DFT results

compound	system	functional	remark	Arrhenius activation energy of molecular desorption (250 °C) [eV]	log10 of the rate constant of molecular desorption in s⁻¹ (150 °C)	log10 of the rate constant of molecular desorption in s⁻¹ (250 °C)	log10 of the rate constant of molecular desorption in s⁻¹ (350 °C)
amorphous SiO2 with 4.1 OH/nm²	Mo(CO)6 adsorbed on a full inhibitor layer of bis(dimethylamino)dimethylsilane (bound by SiMe2(NMe2)2 + H* → SiC4H12N* + C2H7N; 2.1 per nm²), 1.45 nm² supercell	transition-state theory on optB88-vdW//r2SCAN+rVV10	not checked against measurements; one patch of a glass that a learned potential made; the slab has a lower form; with estimated vibrations	0.65	8.7	10.2	11.2